Calculated properties

ωB97X-D3(BJ) gives gaseous SnH(NMe2)⁺ (doublet, cation of: (dimethylamido)hydridotin) a Sn-H distance (center to ligand) of 1.753 Å, a Sn-N distance of 2.215 Å and a H-Sn-N angle of 86 degrees.
ωB97X-D3(BJ) gives gaseous SnH3(tBu) (name: (tert-butyl)trihydridotin) a Sn-H distance (center to ligand) of 1.709 Å, a Sn-C distance (center to ligand) of 2.149 Å, a C-Sn-H angle of 110 degrees and a H-Sn-H angle of 109 degrees.
ωB97X-D3(BJ) predicts that gaseous SnH2(OMe)2 (name: dihydridodimethoxotin) has a Sn-H distance (center to ligand) of 1.697 Å, a Sn-O distance (center to ligand) of 1.957 Å, a H-Sn-H angle of 119 degrees, a smallest H-Sn-O angle of 105 degrees, a largest H-Sn-O angle of 111 degrees and a O-Sn-O angle of 106 degrees.
PBE0-D3(BJ) gives gaseous SnH3I a Sn-H distance (centre to ligand) of 1.702 Å, a Sn-I distance (centre to ligand) of 2.686 Å, an intrinsic atomic orbital charge on the central Sn of 0.63 e and a Bader charge on the central Sn of 1.40 e.
ωB97X-D3(BJ) predicts that gaseous SnH2(CO) (name: carbonyldihydridotin) has a Sn-H distance (center to ligand) of 1.763 Å, a Sn-C distance of 2.409 Å, a C-Sn-H angle of 80 degrees and a H-Sn-H angle of 92 degrees.
PBE0-D3(BJ) gives gaseous SnH2I2 a Sn-H distance (centre to ligand) of 1.702 Å, a Sn-I distance (centre to ligand) of 2.676 Å, an intrinsic atomic orbital charge on the central Sn of 0.66 e and a Bader charge on the central Sn of 1.40 e.